Calculated properties

| formula | symmetry | theory | remark | result |
|---|---|---|---|---|
| SrCa2Zn | P4/mmm | HSE12s | - | DOS near E_F (about ±0.2 eV) 0.781 states/eV per atom; average v_F 4.396 10⁵ m/s; modulus of rigidity (Hill average) 11.71 GPa; Hill-averaged Young's modulus 29.15 GPa; elastic constant C11 37.75 GPa; elastic constant C12 6.93 GPa |
| Nb2V2Au3 | P3m1 | PBEsol+SOC | not the ground state | DOS near E_F (about ±0.4 eV) 1.125 states/eV per atom; largest atomic spin magnetic moment 1.482 μ_B; magnitude of the largest atomic orbital magnetic moment 0.080 μ_B |